Simulation summary

La4PdAg3 (space group Pmm2) | DFT (r2SCAN) | distance between nearest silver atoms: 2.97 Å | minimum palladium–silver bond distance d_min: 2.99 Å | minimum lanthanum–palladium bond distance d_min: 3.02 Å | minimum lanthanum–silver bond distance d_min: 3.14 Å
τ-boride V₂Co₂₁B₆ | DFT (r2SCAN) | minimum cobalt–boron bond distance d_min: 2.06 Å | distance between nearest cobalt atoms: 2.31 Å | minimum vanadium–cobalt bond distance d_min: 2.34 Å
Fr2Fe3S4 (space group Ibam) | r²SCAN+rVV10 | minimum iron–sulfur bond distance d_min: 2.32 Å | minimum francium–sulfur bond distance d_min: 3.59 Å
Li₂HgBr₄ (space group #82) | r²SCAN+rVV10 | minimum lithium–bromine bond distance d_min: 2.51 Å | minimum mercury–bromine bond distance d_min: 2.65 Å
MgZrZn₂ (space group #123) | DFT (r2SCAN) | minimum magnesium–zinc bond distance d_min: 2.86 Å | minimum zirconium–zinc bond distance d_min: 2.86 Å
Ti₄MnGa₃ (space group #25) | DFT (r2SCAN) | minimum manganese–gallium bond distance d_min: 2.55 Å | distance between nearest gallium atoms: 2.56 Å | minimum titanium–manganese bond distance d_min: 2.60 Å | minimum titanium–gallium bond distance d_min: 2.65 Å
C₃H₆F₃O₃SSe₂ (space group #2) | r²SCAN+rVV10 | minimum carbon–hydrogen bond distance d_min: 1.08 Å | minimum carbon–fluorine bond distance d_min: 1.34 Å | minimum oxygen–sulfur bond distance d_min: 1.45 Å | minimum carbon–selenium bond distance d_min: 1.95 Å
KMoH₂Cl₈ (space group #2) | r²SCAN+U+rVV10 | minimum hydrogen–chlorine bond distance d_min: 1.31 Å | minimum molybdenum–chlorine bond distance d_min: 2.28 Å | minimum potassium–chlorine bond distance d_min: 3.11 Å
NaPt(SO₄)₂ (space group #12) | DFT (r2SCAN) | minimum sulfur–oxygen bond distance d_min: 1.44 Å | minimum platinum–oxygen bond distance d_min: 2.04 Å | minimum sodium–oxygen bond distance d_min: 2.35 Å
Nd₂Zn₅Sn (space group #63) | DFT (r2SCAN) | distance between nearest zinc atoms: 2.53 Å | minimum zinc–tin bond distance d_min: 2.65 Å | minimum neodymium–zinc bond distance d_min: 3.12 Å
Ba2YCu2CoO7 (space group Pmmm) | r²SCAN+U | minimum cobalt–oxygen bond distance d_min: 1.80 Å | minimum copper–oxygen bond distance d_min: 1.94 Å | minimum yttrium–oxygen bond distance d_min: 2.39 Å | minimum barium–oxygen bond distance d_min: 2.76 Å
BaSrMgAg (space group #216) | DFT (r2SCAN) | minimum barium–silver bond distance d_min: 3.59 Å | minimum barium–magnesium bond distance d_min: 3.59 Å | minimum strontium–magnesium bond distance d_min: 3.59 Å
Mg₁₂In₃Sn (space group #123) | DFT (r2SCAN) | minimum magnesium–indium bond distance d_min: 3.15 Å | distance between nearest magnesium atoms: 3.15 Å | minimum magnesium–tin bond distance d_min: 3.15 Å
NaTl₂PuF₆ (space group #12) | DFT (r2SCAN) | minimum plutonium–fluorine bond distance d_min: 2.26 Å | minimum sodium–fluorine bond distance d_min: 2.28 Å | minimum thallium–fluorine bond distance d_min: 2.71 Å
C12H7Cl3 (space group Cc) | r²SCAN+rVV10 | minimum carbon–hydrogen bond distance d_min: 1.08 Å | distance between nearest carbon atoms: 1.38 Å | minimum carbon–chlorine bond distance d_min: 1.73 Å
K₂Ag₂NpTe₄ (space group #12) | r²SCAN+rVV10 | minimum silver–tellurium bond distance d_min: 2.80 Å | minimum neptunium–tellurium bond distance d_min: 3.06 Å | minimum potassium–tellurium bond distance d_min: 3.50 Å